DFT results

We ran the Bethe-Salpeter equation (on r²SCAN's bands, from G0W0's gap) on Nb2ZrZnO8 (P2) and found that its computed E_opt (lowest bright exciton, QP gap from G0W0) is 4.45 eV. When CuZr (amorphous) is measured, the density is 7.3 g/cm³ (melt-spun metallic glass ribbon). We ran r2SCAN meta-GGA on CuZr (Pm-3m) and found that its ρ is 7.40 g/cm3, its signed distance to the hull of all other phases (positive above) is 46 meV atom⁻¹, its cohesive energy Ec is 4.91 eV/atom and its density of states at the Fermi level is 0.52 per eV per atom. In experiments on Ti2O (hexagonal, P-3m1), the density is 5 g/cm³ (X-ray density). We ran r2SCAN meta-GGA on dititanium oxide (R-3m) and found that its ρ is 5.11 g/cm3 and its density of states at the Fermi level is 0.453 per eV per atom. When HgAsO3 (P-31m) is calculated with r²SCAN+rVV10, the ρ is 6.91 g/cm3, the signed distance to the hull of all other phases (positive above) is -8 meV atom⁻¹ and the cohesive energy Ec is 3.56 eV/atom. We ran r2SCAN meta-GGA on PdGeS (Pca21) and found that its net magnetization is 0.00 μB per atom. We ran r2SCAN meta-GGA on NiGe3P4 (I-42m) and found that its net magnetization is 0.00 μB per atom. We ran G0W0@r²SCAN on CrTiO5 (P4/n) (start: r²SCAN) and found that its min. Eg^dir (G0W0, r2SCAN start) is 3.19 eV and its r2SCAN-based G0W0 direct–fundamental gap difference is 0.28 eV. We ran r2SCAN meta-GGA on Ir2RaSi2 (I4/mmm) and found that its electrical resistivity due to phonon scattering at 300 K in the direction of highest conductivity, calculated with r²SCAN is 14.44 μΩ·cm, its resistivity anisotropy ρ_max/ρ_min (r2SCAN) is 2.03, its Ziman resistivity ρe-ph at T = 77 K (r²SCAN) is 3.40 μΩ·cm, its temperature coefficient of the phonon-limited resistivity at 300 K in r2SCAN is 0.381 % per K, its Drude momentum relaxation time at T = 300 K calculated with r²SCAN is 21.1 fs and its unscreened plasma frequency ωp from the r²SCAN functional is 3.26 eV. We ran r2SCAN meta-GGA on Ir3OsB (P3m1) and found that its volume is 12.7 Å^3/atom. We ran HSE06 hybrid DFT on Na2Ti6O13 (C2/m) and found that its high-frequency dielectric constant ε∞ is 4.30, its lowest optical phonon frequency at Γ is 59 cm⁻¹ and its frequency of the highest optical mode at the Γ point (LO–TO splitting included) is 1028 cm⁻¹. We ran an independent-particle absorption spectrum (r²SCAN+rVV10, shifted to HSE06's gap) on Si6ICl2 (C2/m) and found that its Δn(589 nm) is 0.209, its n at 589 nm is 2.92 and its computed absorption onset relative to the band gap is 0.79 eV. When CaMgZn4 (F-43m) is calculated with r2SCAN meta-GGA, the E_f is -0.21 eV/atom. When Zn2Ni3Th (Cmmm) (element: Zn) is calculated with PBEsol, harmonic, the minimum PBEsol ω_opt at Γ (< 0 if imaginary) is 73 cm⁻¹, the GGA-PBEsol frequency of the top Gamma-point phonon excluding the LO shift is 293 cm⁻¹, the PBEsol frequency of the softest cell-doubling mode (negative values denote imaginary modes) is 59 cm⁻¹, the largest imaginary phonon frequency from PBEsol (shown as negative, 0 if none) is 0 cm⁻¹, the PBEsol highest phonon frequency ω_max is 307 cm⁻¹ and the average phonon wavenumber in GGA-PBEsol is 153 cm⁻¹. When CuTi2H2 (I4/mmm) is calculated with r2SCAN meta-GGA, the highest Γ-point phonon frequency without LO–TO splitting is 1341 cm⁻¹, the lowest optic-mode frequency ω_opt,min is 155 cm⁻¹ and the frequency ω for in-phase motion of hydrogen and its periodic copies is 1238 cm⁻¹. We ran r2SCAN meta-GGA on Bi2CsF7 (R-3m) and found that its E_f is -2.66 eV/atom. Experiment gives HfP (hexagonal, P63/mmc) a density of 9.78 g/cm³ (theoretical (X-ray) density). When hafnium phosphide (Fm-3m) is calculated with DFT (PBEsol), the ρ is 10.00 g/cm3 and the density of states at the Fermi level is 0.41 per eV per atom.